Relaxed structures from a DFT study of Ta on Si's site at the Si core of the 90° Shockley partial in SiC (F-43m)

They can include metastable forms and reference structures, such as a clean host or a free molecule. Learned potentials proposed many of the starting structures, and made any amorphous part.

The defect in the dipole's cell (C288Si287Ta, net moment 1 μB), relaxed in r2SCAN:
576
Lattice="15.0888 -15.1411 0.0158 16.9147 15.1411 -0.0209 0 0 12.3218" pbc="T T T"
C 15.715 -12.928 0.015
Si 17.463 -12.285 0.019
C 12.055 -10.418 0.013
C 17.398 -10.399 0.012
Si 13.837 -9.781 0.013
Si 19.149 -9.741 0.008
C 8.442 -7.885 0.02
C 13.824 -7.888 0.007
Si 15.607 -7.255 0.006
Si 10.241 -7.245 0.007
C 20.927 -5.378 0.004
Si 22.699 -4.782 0.02
Si 6.614 -4.688 0.016
C 22.752 -2.897 0.021
C 27.847 -2.915 0.007
C 6.555 -2.779 0.015
Si 2.884 -2.195 0.018
C 2.629 -0.308 0.039
Si 0.819 0.321 0.009
Si 6.117 0.389 0.042
C 27.268 2.157 0.007
C 5.885 2.265 -0.002
Si 29.045 2.828 -0.003
C 18.15 4.734 -0.003
C 23.547 4.681 0.029
C 12.864 4.77 -0.004
Si 25.35 5.329 0.006
Si 14.628 5.38 -0.004
Si 19.947 5.356 0.003
C 9.34 7.251 -0.004
C 14.636 7.258 0.002
C 19.968 7.256 0.002
Si 11.106 7.858 0.017
Si 16.402 7.889 -0.002
Si 21.759 7.891 0.009
C 11.082 9.719 0.045
C 16.366 9.776 -0.004
C 21.741 9.799 0
Si 12.829 10.357 0.004
Si 18.132 10.41 -0.005
C 18.038 12.3 -0.011
Si 14.473 12.908 -0.016
Si 23.541 2.755 0.065
Si 24.522 -2.322 0.169
C 25.056 -0.499 0.606
C 26.591 -0.493 1.317
C 13.055 -12.937 1.549
C 20.033 -10.364 1.539
C 11.13 -7.892 1.55
C 16.492 -7.886 1.546
C 21.775 -7.874 1.541
Si 12.93 -7.258 1.548
Si 23.546 -7.286 1.55
Si 18.261 -7.25 1.545
C 12.966 -5.36 1.544
C 18.292 -5.369 1.54
Si 20.065 -4.751 1.543
Si 9.369 -4.673 1.521
Si 14.77 -4.731 1.541
C 20.148 -2.867 1.535
C 14.874 -2.84 1.537
C 9.407 -2.749 1.479
Si 21.922 -2.27 1.55
Si 16.689 -2.206 1.531
Si 11.32 -2.15 1.503
C 22.169 -0.38 1.485
C 11.626 -0.301 1.502
C 16.925 -0.32 1.516
Si 13.406 0.32 1.502
Si 18.75 0.31 1.492
Si 30.177 0.311 1.514
Si 8.589 0.524 1.521
C 3.267 2.229 1.541
C 13.617 2.216 1.526
C 18.952 2.199 1.522
C 8.398 2.375 1.531
Si 15.406 2.845 1.53
Si 20.788 2.804 1.53
Si 4.984 2.909 1.534
C 15.487 4.735 1.536
C 20.843 4.709 1.541
C 26.243 4.664 1.541
C 10.212 4.797 1.54
Si 6.695 5.413 1.52
Si 11.986 5.381 1.54
Si 17.269 5.366 1.537
C 17.289 7.259 1.539
Si 13.747 7.873 1.544
Si 19.071 7.891 1.541
C 13.715 9.75 1.547
C 19.044 9.788 1.537
Si 15.464 10.395 1.536
Si 20.826 10.432 1.54
C 15.374 12.281 1.525
Si 17.114 12.93 1.527
C 16.894 14.82 1.522
Si 14.817 -12.297 1.555
C 14.74 -10.409 1.552
Si 11.132 -9.807 1.555
Si 16.507 -9.772 1.551
Si 7.544 -7.236 1.562
C 23.542 -5.44 1.557
C 7.55 -5.302 1.554
Si 25.292 -4.835 1.623
C 3.836 -2.81 1.562
Si 26.966 -2.328 1.554
Si 5.624 -2.144 1.578
C 5.364 -0.253 1.617
Si 3.493 0.344 1.568
Si 26.268 2.726 1.553
Si 10.174 2.941 1.561
Si 22.651 5.327 1.568
C 11.987 7.244 1.553
C 22.666 7.25 1.551
C 25.263 -2.993 1.714
C 24.382 2.107 1.656
Si 23.917 0.233 1.867
C 19.541 -0.335 3.048
C 29.282 -0.337 3.014
Si 21.335 0.269 3.014
Si 27.403 0.264 2.964
C 15.718 -12.929 3.094
Si 17.466 -12.287 3.101
C 12.052 -10.426 3.091
C 17.397 -10.404 3.092
Si 13.836 -9.786 3.09
Si 19.149 -9.758 3.089
C 8.441 -7.889 3.099
C 13.825 -7.892 3.086
C 19.132 -7.887 3.085
Si 15.608 -7.258 3.085
Si 20.893 -7.268 3.083
Si 10.238 -7.238 3.088
C 15.646 -5.369 3.079
C 20.902 -5.412 3.083
C 10.257 -5.314 3.078
Si 22.668 -4.841 3.09
Si 12.079 -4.707 3.081
Si 17.43 -4.735 3.079
Si 6.65 -4.649 3.101
C 22.675 -3.016 3.086
C 27.85 -2.902 3.102
C 12.154 -2.809 3.079
C 17.533 -2.849 3.071
C 6.641 -2.682 3.106
Si 2.872 -2.199 3.095
Si 14.007 -2.191 3.071
Si 19.321 -2.223 3.071
Si 8.582 -2.142 3.064
C 2.634 -0.307 3.093
C 9.059 -0.328 3.07
C 14.241 -0.305 3.069
Si 0.829 0.321 3.075
Si 10.832 0.333 3.05
Si 16.07 0.322 3.061
C 10.998 2.233 3.069
C 16.269 2.21 3.065
C 21.653 2.157 3.093
C 27.244 2.162 3.066
C 5.81 2.356 3.093
Si 12.775 2.849 3.07
Si 18.074 2.838 3.065
Si 29.034 2.816 3.063
Si 7.548 2.988 3.07
C 12.839 4.733 3.078
C 18.153 4.733 3.074
C 23.543 4.679 3.129
C 7.57 4.829 3.067
Si 25.351 5.324 3.088
Si 9.339 5.409 3.079
Si 14.613 5.361 3.077
Si 19.951 5.355 3.08
C 14.627 7.244 3.082
C 9.337 7.26 3.082
C 19.974 7.262 3.08
Si 11.107 7.85 3.1
Si 16.395 7.881 3.079
Si 21.769 7.9 3.087
C 11.091 9.702 3.127
C 16.361 9.77 3.076
C 21.761 9.824 3.08
Si 12.828 10.359 3.093
Si 18.126 10.405 3.076
C 18.03 12.295 3.068
Si 14.468 12.916 3.057
Si 6.018 0.508 3.239
Si 23.529 2.756 3.184
Si 24.356 -2.346 3.266
C 23.843 -0.512 3.73
C 22.302 -0.5 4.4
Si 8.075 0.507 4.356
C 26.735 -0.38 4.549
C 13.04 -12.941 4.626
Si 14.811 -12.304 4.633
C 14.736 -10.414 4.632
C 20.026 -10.36 4.643
Si 11.15 -9.786 4.632
Si 16.504 -9.776 4.632
C 11.141 -7.881 4.626
C 16.489 -7.89 4.626
C 21.773 -7.868 4.628
Si 12.936 -7.253 4.623
Si 18.258 -7.254 4.624
Si 23.544 -7.276 4.638
Si 7.543 -7.239 4.641
C 12.972 -5.358 4.615
C 18.287 -5.376 4.62
C 23.543 -5.423 4.643
C 7.548 -5.31 4.639
Si 20.058 -4.763 4.621
Si 9.367 -4.678 4.634
Si 14.773 -4.73 4.616
C 20.134 -2.891 4.615
C 3.806 -2.836 4.631
C 9.401 -2.758 4.642
C 14.879 -2.84 4.606
Si 21.904 -2.326 4.607
Si 26.961 -2.272 4.632
Si 5.573 -2.152 4.642
Si 11.295 -2.154 4.639
Si 16.69 -2.205 4.608
C 16.92 -0.319 4.598
Si 13.417 0.335 4.626
Si 18.729 0.314 4.59
Si 30.157 0.308 4.574
C 3.249 2.227 4.635
C 13.627 2.219 4.61
C 18.94 2.204 4.609
C 8.425 2.325 4.581
Si 15.413 2.844 4.608
Si 20.768 2.818 4.616
Si 26.339 2.805 4.638
Si 4.968 2.912 4.641
Si 10.187 2.903 4.605
C 15.488 4.733 4.615
C 20.835 4.718 4.625
C 26.279 4.708 4.624
C 10.21 4.77 4.609
Si 22.644 5.337 4.649
Si 6.69 5.417 4.612
Si 11.98 5.37 4.622
Si 17.27 5.363 4.615
C 11.985 7.237 4.635
C 17.287 7.254 4.618
C 22.662 7.255 4.632
Si 13.746 7.867 4.624
Si 19.068 7.884 4.62
C 13.717 9.742 4.626
C 19.036 9.778 4.616
Si 15.463 10.396 4.616
Si 20.814 10.417 4.619
C 15.372 12.286 4.603
Si 17.113 12.93 4.606
C 16.895 14.823 4.589
Si 25.301 -4.823 4.682
C 25.278 -2.972 4.738
C 5.16 -0.288 4.701
C 11.568 -0.267 4.668
Si 3.418 0.333 4.659
C 24.556 2.141 4.741
Si 24.988 0.259 4.953
C 7.797 -0.293 6.025
Si 21.507 0.261 6.042
C 12.197 -2.832 6.144
Si 14.033 -2.199 6.148
Si 19.332 -2.219 6.146
Si 8.319 -2.149 6.114
C 14.293 -0.316 6.139
C 19.627 -0.336 6.092
C 29.365 -0.34 6.13
Si 16.087 0.32 6.136
Si 27.569 0.263 6.083
C 16.273 2.21 6.148
C 21.685 2.158 6.134
C 11.067 2.346 6.148
Si 18.074 2.841 6.148
Si 7.58 2.942 6.127
C 7.573 4.797 6.14
Si 9.341 5.393 6.147
Si 14.473 12.907 6.145
C 15.709 -12.929 6.178
Si 17.457 -12.286 6.184
C 12.055 -10.42 6.174
C 17.394 -10.399 6.176
Si 13.838 -9.783 6.172
Si 19.145 -9.741 6.173
C 8.443 -7.887 6.18
C 13.825 -7.891 6.165
C 19.135 -7.868 6.168
Si 15.608 -7.256 6.165
Si 10.243 -7.25 6.168
Si 20.902 -7.246 6.166
C 15.645 -5.366 6.159
C 20.925 -5.375 6.166
C 10.275 -5.342 6.156
Si 22.698 -4.78 6.18
Si 6.6 -4.702 6.178
Si 12.093 -4.722 6.155
Si 17.43 -4.733 6.159
C 22.752 -2.896 6.181
C 27.847 -2.916 6.168
C 6.522 -2.811 6.178
C 17.536 -2.844 6.15
Si 2.875 -2.198 6.181
C 2.618 -0.31 6.207
Si 0.813 0.32 6.174
Si 6.034 0.356 6.21
C 27.269 2.156 6.168
C 5.869 2.255 6.163
Si 23.541 2.755 6.225
Si 29.045 2.827 6.158
Si 12.821 2.896 6.151
C 18.15 4.733 6.157
C 23.547 4.68 6.19
C 12.864 4.764 6.16
Si 25.35 5.327 6.167
Si 14.627 5.377 6.158
Si 19.946 5.353 6.164
C 9.338 7.247 6.156
C 14.635 7.255 6.164
C 19.965 7.251 6.163
Si 11.103 7.854 6.177
Si 16.399 7.887 6.159
Si 21.754 7.884 6.17
C 11.081 9.717 6.206
C 16.363 9.774 6.157
C 21.73 9.785 6.161
Si 12.828 10.356 6.165
Si 18.128 10.407 6.156
C 18.032 12.297 6.151
Si 24.522 -2.321 6.329
Si 10.909 0.496 6.269
C 25.056 -0.498 6.767
Si 8.814 0.507 7.334
C 26.591 -0.493 7.477
C 9.415 -2.747 7.614
C 22.167 -0.379 7.646
Si 18.758 0.311 7.65
C 8.451 2.322 7.642
C 13.054 -12.938 7.712
Si 14.816 -12.298 7.718
C 14.739 -10.41 7.714
C 20.031 -10.368 7.703
Si 11.132 -9.809 7.716
Si 16.506 -9.772 7.714
C 11.132 -7.895 7.71
C 16.491 -7.886 7.707
C 21.774 -7.877 7.702
Si 12.933 -7.263 7.705
Si 23.543 -7.283 7.706
Si 7.545 -7.236 7.723
Si 18.259 -7.248 7.707
C 12.972 -5.368 7.697
C 18.29 -5.367 7.702
C 23.54 -5.438 7.716
C 7.552 -5.303 7.712
Si 9.372 -4.672 7.672
Si 14.773 -4.733 7.699
Si 20.064 -4.749 7.705
C 20.146 -2.865 7.696
C 3.826 -2.816 7.724
C 14.881 -2.84 7.693
Si 21.921 -2.269 7.711
Si 26.966 -2.328 7.715
Si 11.345 -2.162 7.669
Si 16.695 -2.204 7.689
Si 5.611 -2.149 7.741
C 11.761 -0.305 7.701
C 16.939 -0.318 7.671
Si 3.482 0.341 7.743
Si 13.504 0.323 7.696
Si 30.178 0.311 7.678
C 3.263 2.227 7.708
C 13.646 2.218 7.689
C 18.956 2.2 7.683
Si 26.268 2.725 7.714
Si 15.423 2.848 7.692
Si 20.79 2.804 7.691
Si 4.984 2.902 7.694
Si 10.203 2.949 7.675
C 15.494 4.737 7.697
C 20.844 4.709 7.702
C 26.243 4.663 7.702
C 10.218 4.8 7.695
Si 22.652 5.327 7.729
Si 6.693 5.408 7.678
Si 11.989 5.383 7.699
Si 17.273 5.367 7.698
C 11.988 7.246 7.714
C 22.666 7.25 7.712
C 17.29 7.259 7.7
Si 13.748 7.874 7.705
Si 19.071 7.89 7.701
C 13.715 9.751 7.708
C 19.042 9.786 7.699
Si 15.464 10.396 7.698
Si 20.822 10.428 7.7
C 15.374 12.281 7.687
Si 17.113 12.929 7.69
C 16.895 14.82 7.69
Si 25.291 -4.834 7.783
C 5.33 -0.261 7.804
C 24.381 2.107 7.817
C 25.263 -2.992 7.874
Si 23.917 0.233 8.028
C 9.11 -0.291 9.025
Si 27.403 0.264 9.126
Si 19.149 -9.759 9.25
C 13.824 -7.893 9.247
C 19.131 -7.887 9.246
Si 15.607 -7.257 9.246
Si 20.893 -7.269 9.243
Si 10.238 -7.239 9.247
C 15.645 -5.368 9.24
C 20.902 -5.412 9.244
C 10.26 -5.314 9.233
Si 12.087 -4.724 9.232
Si 17.429 -4.733 9.241
C 22.674 -3.016 9.247
C 12.177 -2.841 9.221
C 17.532 -2.846 9.234
Si 14.026 -2.194 9.235
Si 19.321 -2.221 9.233
Si 8.61 -2.113 9.183
C 14.312 -0.309 9.243
C 19.542 -0.333 9.212
C 29.281 -0.336 9.176
Si 0.832 0.322 9.245
Si 10.891 0.318 9.216
Si 16.106 0.321 9.229
Si 21.335 0.27 9.176
C 11.017 2.237 9.204
C 16.282 2.212 9.23
C 27.244 2.162 9.227
C 5.836 2.345 9.246
Si 18.082 2.841 9.229
Si 29.034 2.817 9.225
Si 12.793 2.852 9.225
Si 7.583 2.953 9.184
C 12.846 4.737 9.237
C 18.157 4.736 9.235
C 7.581 4.807 9.211
Si 25.351 5.325 9.25
Si 9.339 5.422 9.22
Si 14.619 5.364 9.237
Si 19.954 5.358 9.242
C 14.63 7.247 9.243
C 9.335 7.268 9.236
C 19.977 7.264 9.241
Si 16.397 7.883 9.24
Si 21.772 7.904 9.247
C 16.363 9.772 9.238
C 21.765 9.828 9.24
Si 18.128 10.407 9.237
C 18.032 12.297 9.231
Si 14.467 12.917 9.219
C 15.72 -12.928 9.258
Si 17.468 -12.287 9.264
C 12.051 -10.426 9.253
C 17.397 -10.404 9.255
Si 13.835 -9.786 9.252
C 8.442 -7.888 9.26
Si 22.667 -4.841 9.25
Si 6.657 -4.642 9.258
C 27.85 -2.901 9.263
C 6.653 -2.674 9.259
Si 2.875 -2.199 9.259
C 2.64 -0.308 9.272
C 21.654 2.157 9.255
Si 23.53 2.757 9.346
C 23.544 4.68 9.29
Si 11.108 7.855 9.258
C 11.091 9.705 9.287
Si 12.828 10.361 9.254
Si 24.355 -2.345 9.426
Si 6.05 0.495 9.395
C 23.842 -0.512 9.891
Si 8.2 0.512 10.41
C 22.301 -0.5 10.562
C 11.673 -0.353 10.74
C 26.734 -0.38 10.71
Si 30.156 0.308 10.736
C 8.452 2.342 10.737
Si 10.193 2.973 10.699
C 13.041 -12.941 10.788
Si 14.811 -12.302 10.795
C 14.736 -10.413 10.794
C 20.034 -10.363 10.799
Si 11.15 -9.785 10.794
Si 16.504 -9.775 10.793
C 11.14 -7.879 10.787
C 16.489 -7.889 10.788
C 21.778 -7.875 10.784
Si 12.936 -7.254 10.786
Si 18.257 -7.253 10.785
Si 23.546 -7.275 10.797
Si 7.545 -7.234 10.801
C 12.972 -5.362 10.777
C 18.286 -5.375 10.782
C 23.544 -5.423 10.803
C 7.554 -5.301 10.798
Si 20.058 -4.763 10.782
Si 25.301 -4.822 10.842
Si 9.373 -4.67 10.785
Si 14.773 -4.731 10.779
C 20.133 -2.89 10.777
C 3.823 -2.826 10.792
C 14.881 -2.842 10.774
C 9.42 -2.739 10.781
Si 21.904 -2.326 10.769
Si 26.96 -2.271 10.793
Si 11.338 -2.18 10.777
Si 16.692 -2.204 10.774
Si 5.597 -2.145 10.799
C 16.931 -0.318 10.774
Si 3.451 0.336 10.827
Si 13.44 0.315 10.784
Si 18.734 0.315 10.759
C 3.266 2.228 10.794
C 13.627 2.214 10.771
C 18.943 2.205 10.774
Si 15.416 2.845 10.769
Si 20.77 2.819 10.779
Si 26.338 2.805 10.8
Si 4.986 2.911 10.79
C 15.491 4.735 10.776
C 20.837 4.721 10.787
C 26.279 4.709 10.785
C 10.214 4.813 10.752
Si 22.645 5.34 10.811
Si 6.7 5.408 10.761
Si 11.991 5.386 10.777
Si 17.273 5.365 10.776
C 11.989 7.247 10.794
C 17.29 7.257 10.779
C 22.665 7.259 10.793
Si 13.75 7.873 10.784
Si 19.072 7.888 10.781
C 13.719 9.746 10.787
C 19.043 9.783 10.777
Si 15.465 10.398 10.777
Si 20.822 10.424 10.778
C 15.373 12.287 10.765
Si 17.115 12.932 10.768
C 16.893 14.823 10.753
C 25.278 -2.971 10.899
C 5.222 -0.278 10.878
C 24.556 2.141 10.902
Si 24.987 0.259 11.114
C 8.036 -0.244 12.195
Si 21.508 0.26 12.206
Si 27.568 0.263 12.244
Ta 10.421 0.56 12.208
C 19.138 -7.869 12.326
Si 20.905 -7.249 12.324
C 15.643 -5.365 12.323
C 10.271 -5.334 12.317
Si 12.092 -4.724 12.32
Si 17.429 -4.733 12.321
C 12.194 -2.84 12.311
C 17.535 -2.845 12.316
Si 8.371 -2.157 12.284
Si 14.024 -2.2 12.314
Si 19.332 -2.22 12.309
C 14.28 -0.318 12.312
C 19.628 -0.337 12.258
C 29.363 -0.34 12.291
Si 16.077 0.32 12.306
C 16.267 2.21 12.312
C 21.686 2.158 12.296
C 11.039 2.445 12.288
Si 18.071 2.842 12.311
Si 12.824 2.902 12.309
Si 7.584 2.956 12.29
C 7.582 4.804 12.299
Si 9.345 5.401 12.31
